Simulation summary

Calculations on the reaction star-C4* → CCC* + C* on Al-terminated Al3Ti(110) (star-C4: three bare carbon atoms around a fourth) with RPBE//rev-vdW-DF2 yield an activation barrier from the adsorbed reactant of 0.78 eV. With ωB97X-D3(BJ), we obtain for the reactant complex of the gas-phase abstraction RhCl(CO)2 + H → Rh(CO)2 + HCl (doublet) a Rh-Cl distance (bond that the reaction breaks) of 2.32 Å, a Rh-Cl Mayer bond order (bond that the reaction breaks) of 0.93, a H-Cl distance (bond that the reaction forms) of 3.74 Å and a H-Cl Mayer bond order (bond that the reaction forms) of 0.04. Calculations on CaPt2Ge2 in P4/nmm (r2SCAN structure) with LAK yield a ballistic conductance per area (across the (001) plane) of 0.168 ×10¹⁵ S/m², a ballistic conductance per area (across the (100) plane) of 0.663 ×10¹⁵ S/m², a ballistic conductance per area (across the (110) plane) of 0.664 ×10¹⁵ S/m², a ballistic conductance per area (across the (101) plane) of 0.616 ×10¹⁵ S/m² and a ballistic conductance per area (across the (111) plane) of 0.638 ×10¹⁵ S/m². With ωB97X-D3(BJ), we obtain for the gas-phase formation of TaHCl₄ and SiH₃SiH₂Cl from TaCl₅ and Si₂H₆ via ligand exchange a Ta-Cl distance (reacting bond in the first reactant) of 2.27 Å, a Ta-Cl Mayer bond order (reacting bond in the first reactant) of 1.22, a Hirshfeld charge on the Ta in the first reactant of 0.61 e, a Si-H distance (reacting bond in the second reactant) of 1.49 Å, a Si-H Mayer bond order (reacting bond in the second reactant) of 0.95 and a Hirshfeld charge on the Si at the reaction site in the second reactant of 0.2 e. Calculations on the gas-phase ion-pair formation e⁻ + SiH2MeCl → SiH2Cl⁺ + CH3⁻ + e⁻ with B2GP-PLYP-D3(BJ)//ωB97X-D3(BJ) (remark: not checked against measurements) yield a thermochemical threshold energy at 0 K of 11.66 eV. With optB88-vdW//rev-vdW-DF2, we obtain for the reaction MoO2(acac)2* → MoO(acac)2* + O* on Mo(110) precovered with 3.4 C2H5 per nm² (1.75 nm² cell, acac: acetylacetonate) (remark: the same calculation in rev-vdW-DF2 missed its lab check on clean surfaces' barriers) an activation barrier from the adsorbed reactant of 0.66 eV and an energy of the transition state relative to the gas-phase reactant of -4.53 eV. Calculations on a Si atom (bonded to 2 Cl, and to O of the surface) of intact adsorbed SiCl2 on hydroxylated alpha-phase Al₂O₃ (0001) with 15.3 × 10¹⁴ bridging OH groups per cm² (coverage 0.73 per nm²) with r2SCAN+rVV10 yield a shortest bond length Si-Cl of 2.17 Å, a longest bond length Si-Cl of 2.18 Å, a bond length Si-O (to the surface) of 1.80 Å and a height above the adsorbate-free surface's top heavy atom of 2.0 Å. Calculations on O-vacancy defect in amorphous Ga₂O₃ (180-atom sample no. 7) with HISS + transition-state theory with r2SCAN prefactors (remark: a learned potential made the glass; not checked against measurements; corrected for the glass's own relaxation) yield an activation energy of the defect's diffusivity (charge +2, 100 to 400 °C) of 2.02 eV and a log10 of the diffusivity's Arrhenius prefactor in cm²/s (charge +2, 100 to 400 °C) of -0.5. Calculations on the gas-phase abstraction Ni(dmap)2 + OH → Ni(CH3N(CH3)CH2C(CH3)O)(dmap) + H2O (dmap: 1-dimethylamino-2-propoxide) with ωB97X-D3(BJ) yield a C-H distance (reacting bond in the first reactant) of 1.12 Å, a C-H Mayer bond order (reacting bond in the first reactant) of 0.91, a Hirshfeld charge on the Ni in the first reactant of 0.17 e and a Hirshfeld charge on the C at the reaction site in the first reactant of 0.00 e. With r²SCAN, we obtain for hafnium dioxide in P2₁/c (baddeleyite structure, axes a < b < c, β = 100°, in biaxial tension in (001), equal strains in the plane, free along its normal) a strain normal to the plane (at 0.8% biaxial strain) of -0.7 %, a strain normal to the plane (at 2% biaxial strain) of -1.7 %, a strain normal to the plane (at 4% biaxial strain) of -3.2 %, a strain normal to the plane (at 5% biaxial strain) of -3.7 %, a strain normal to the plane (at 5.5% biaxial strain) of -3.9 % and a strain normal to the plane (at 5.7% biaxial strain) of -3.9 %. Calculations on PCl₃ on Ru(0001) bearing a (2×2) quarter layer of O at hcp sites (coverage 0.99 per nm², reacted: split into PCl (on O and Ru) and 2 × Cl (on Ru), 2 P-Cl bonds opened) with rev-vdW-DF2 (remark: not checked against measurements; other products may be lower) yield a reactive adsorption energy from the gas (negative if exothermic) of -3.77 eV. Calculations on polar o-HfO₂ co-doped on the cation sublattice with Al (6.25%) and V (6.25%) (stress-free, one quasi-random Hf28Al2V2O64 cell) with r2SCAN+rVV10 yield an effective coordination number of O of 3.1 and a mean bond length of O of 2.071 Å.